Calculations on iPrOH adsorbed on β-Si3N4(0001) with 6.0 F and 6.0 NH per nm² (coverage 0.67 per nm², intact) with rev-vdW-DF2//r²SCAN+rVV10 (remark: not checked against measurements) yield an adsorption energy, negative when adsorption is favourable of -0.54 eV.
With ωB97M-V//ωB97X-D3(BJ), we obtain for the gas-phase dissociation InH2(iPr)⁺ → InH(iPr)⁺ + H (remark: not checked against measurements) a ΔE$_{diss}$(0 K) of 1.26 eV.
Calculations on one Xe atom in porous organosilica glass (SiCOH) with Me/Si = 2/3 (simulation cell: Si$_{27}$C$_{18}$O$_{45}$H$_{54}$) (at one cell's bottleneck, centred 2.54 Å from the nearest atom of the undisturbed glass, closest contact Xe to H 2.84 Å) with r²SCAN+rVV10 (remark: the glass is a bond-switching model) yield a site-to-site jump distance across the barrier of 4.4 Å, a maximum displacement of any glass atom between the initial and final states of the hop of 1.0 Å, a migration energy E$_m$ for that individual jump from its shallower side, computed with coarser settings of 0.14 eV and an energy barrier for that single jump from its lower-energy side at coarser settings of 0.22 eV.
With DD-PBE0, we obtain for H interstitial in amorphous In-Ga-Zn-O (In:Ga:Zn = 4:2:3) (168-atom sample no. 4) (remark: a learned potential made the glass; the activation energy is too high, to judge by measurements) a long-range migration barrier from the lowest-energy site, charge state +1 of 1.76 eV.
With r²SCAN with HSE06 band edges, we obtain for Ru$_{\mathrm{i}}$ in rutile (titanium dioxide) (remark: a lower state may be missing; less sure for a partly filled d or f shell; an unsure finite-size correction; the host's gap is unsure) a (6+/5+) defect level above the top of the valence band of 0.56 eV, a (6+/5+) defect level below the bottom of the conduction band of 2.82 eV, a (5+/4+) defect level above the top of the valence band of 1.36 eV and a (5+/4+) defect level below the bottom of the conduction band of 2.02 eV.
With r²SCAN + transition-state theory with r²SCAN vibrations, we obtain for Si–vacancy pair on the Ta sublattice in ditantalum silicide in I4/mcm (remark: this method missed its lab check on diffusion in compounds; a lower path may exist) a base-10 logarithm of the point-defect diffusivity (cm²/s) at 300 °C for migration within the basal plane of -34.6.
With r2SCAN meta-GGA, we obtain for nonpolar layered hexagonal AlN in which the layers are held flat and scandium substitutes for 25% of the cations by filling neighboring basal layers in sequence (stress-free, Al36Sc12N48 cell) a cell length a of 3.436 Å and a cell length c of 4.192 Å.
With RPBE ΔSCF on r²SCAN+rVV10 geometries, we obtain for a C atom (in C2H5; bonded to 2 H and C, and to 3 Mo of the surface; one of 2 alike) of the adsorbed product of the step ZnEt* → Zn* + Et* (earlier: ZnEt2 dissociates at its bond to Et) on clean (110) surface of molybdenum (coverage 0.89 per nm²) (remark: not checked against measurements; the product may have lower forms) a shift in carbon 1s binding energy from that of C bonded to 3 H and C in diethylzinc (DEZ) vapor, once the pre-adsorption surface work function is added of -1.23 eV.
With r²SCAN+rVV10, we obtain for HfO$_2$ (polar orthorhombic, No. 29) doped with Ta on 3.12% of cation sites and N on 1.56% of anion sites (stress-free, one quasi-random Hf31TaO63N cell, lowest unconstrained path found for polarization reversal in 32 formula units) (remark: not checked against measurements) a ferroelectric switching barrier of 59.8 meV per formula unit.
Calculations on the elementary step CHOH* + * → CH* + OH* on Ir(111) with rev-vdW-DF2 (remark: this method missed its lab check) yield a transition-state energy relative to the adsorbed reactant of 0.59 eV.
Calculations on lanthanum and fluorine co-doped monoclinic HfO$_2$ (P21/c) with cation-site and anion-site dopant fractions of 3.12% and 1.56% respectively (stress-free, one quasi-random Hf31LaO63F cell) with r²SCAN+rVV10 yield a monoclinic cell angle of 99.0 deg and a cell volume normalised by the number of cation sites of 34.64 Å3.
Calculations on the scandium nickel arsenide ScNi$_4$As$_2$ in P4$_2$/mnm (r2SCAN structure) with PBEsol + Boltzmann transport with a constant mean free path (remark: not checked against measurements) yield a three-axis average of the transverse orbital MR at a field-mean free path product of 100 T nm of 3.1 %, a three-axis average of the transverse orbital MR at a field-mean free path product of 1000 T nm of 56 %, an orbital Δρ/ρ (B ∥ I, three-axis average, Bℓ = 100 T nm) of 1.7 % and an orbital Δρ/ρ (B ∥ I, three-axis average, Bℓ = 1000 T nm) of 21 %.